Simulation summary

According to r2SCAN+rVV10, Co$_5$Mo$_3$ (#123) (remark: doubtful: it includes the strain energy of another functional's geometry) has a formation energy of 0.16 eV/atom.
According to SevenNet-l3i5 (machine-learned potential), Ni5PdIn2 (I4/mmm) has a lowest optical phonon at the zone centre (negative if imaginary) of 40.88 cm⁻¹.
According to PBEsol, MgCu2ZnO4 (Pmm2) (Pmm2 order with 33% unlike pairs) has a volume of 10.9 Å³/atom.
At the BLYP level, Y$_3$Pd$_2$Sn$_7$ (#166) shows a density of states within about 0.4 eV of the Fermi level of 0.606 states/eV per atom.
According to r2SCAN+D3(BJ), SnZrSe2Te2 (C2/m) (remark: doubtful: it relaxed to a cell whose proportions differ from the given one's by over 8%) has a bulk modulus of 22 GPa.
According to PBEsol, NiVO$_4$ (#74) has a net magnetic moment of 0.00 μB/atom.
According to PBEsol, Cu$_2$ZnPbS$_2$Se$_2$ (#42) has a lowest optical phonon at the zone centre (negative if imaginary) of 57.99 cm⁻¹.
At the PBEsol level, Na$_2$TlNbO$_4$ (#121) (+1% (110) biaxial strain) shows a mean electron effective mass of 0.65 m_e.
At the r2SCAN level, CaBi$_2$O$_6$ (#162) (-1% (10$\bar{1}$0) biaxial strain) shows an energy relative to the unstrained cell of 1.534 meV/atom and a mean in-plane stress, positive in tension of -1.406 GPa.
According to LDA+U, SrNiF$_6$ (#148) (remark: doubtful) has a hole mass (harmonic mean over directions) of 3.155 m_e.
At the rev-vdW-DF2 level, zirconium disulfide (#186) (+1% (0001) biaxial strain) shows a volume of 23.0 Å³/atom.
According to r2SCAN, MnIrO4 (P2/m) (+2% biaxial strain in the (100) plane, other dimensions held) (remark: doubtful) has a density of states within about 0.2 eV of the Fermi level of 0.316 states/eV per atom, a spin polarisation near the Fermi level of 83.97 % and a largest spin moment on one atom of 2.918 μB.
According to MS0, silicon (#206) ([001] axis strained uniaxially by +1.2%) has an energy relative to the unstrained cell of 1.484 meV/atom and a uniaxial stress, positive in tension of 2.272 GPa.
At the PET-OMAD-S (machine-learned potential) level, CoPTe (P213) shows a volume of 16.1 Å³/atom.
At the SevenNet-0 (machine-learned potential) level, Ti$_4$FeCu$_3$ (#123) (remark: doubtful: it relaxed to a cell whose proportions differ from the given one's by over 8%) shows a formation energy of -0.19 eV/atom.
According to PBEsol, CeZnMg (#194) has a formation energy of -0.09 eV/atom.